First-principles data

phonons at Γ and the response to a field (r²SCAN+rVV10) gives 1T-SnSe2 (space group P-3m1) a static permittivity, as AMSET was given it of 16.6 and a polar phonon's effective energy of 27 meV. r2SCAN predicts that rock-salt ScS (space group Fm-3m) has a logarithmic mean energy of the phonons that couple in r2SCAN of 16.2 meV, a London penetration depth without defects in r2SCAN of 40 nm, a coherence length without defects in r2SCAN of 66 nm, a spread of the superconducting gap over the Fermi surface in r2SCAN of 54 % and a product of λ and the phonons' mean square energy in r2SCAN of 324 meV². r2SCAN predicts that a CsLaS2(10-17) slab (space group R-3m) has a surface energy of 0.38 J/m2. anisotropic Eliashberg theory in PBEsol, with spin-orbit coupling predicts that Ti4WIr3 (space group Im-3m) has a superconducting temperature by anisotropic Eliashberg theory, with spin-orbit coupling of 4.8 K. linear response in r²SCAN gives Pt7CdSb2 (space group I4/mmm) an electron-phonon coupling λ in r2SCAN of 0.29. r²SCAN+rVV10 gives HfTeS (space group P3m1) a bulk modulus of 32 GPa. r2SCAN gives Sr4ZnIr3O12 (space group P-1) a bulk modulus of 168 GPa. HSE06 gives Zn4TeSe3 (space group I-42m) a calculated least direct gap of 2.30 eV. r2SCAN predicts that HfTa2C3 (space group Immm) has a density of 13.86 g/cm³, an energy above competing phases of 4 meV/atom and a states at Fermi level of 0.26 per eV per atom. linear response in r²SCAN predicts that Ho5S7 (space group C2/m) has an electron-phonon coupling λ of 0.26. r2SCAN predicts that HoGeSi (space group Cmcm) has a density of 7.21 g/cm³, an energy above competing phases of 57 meV/atom and a states at Fermi level of 0.39 per eV per atom. r²SCAN+rVV10 gives an Y7Cu2Te2(010) slab (space group Imm2) a work function of 3.61 eV. r²SCAN+rVV10 gives CeTi2O6 (space group C2/c) a net magnetic moment of 0.00 μB/atom. r2SCAN gives A15 Mo3Sn (space group Pm-3n) a density of 10.20 g/cm³, an energy above competing phases of 55 meV/atom, a cohesive energy of 4.96 eV/atom and a states at Fermi level of 0.56 per eV per atom. r2SCAN gives TiB (space group Cmcm) a bulk modulus of 215 GPa. r2SCAN gives a Ti2ZnN(130) slab (space group Cmcm) a surface energy of 2.04 J/m2.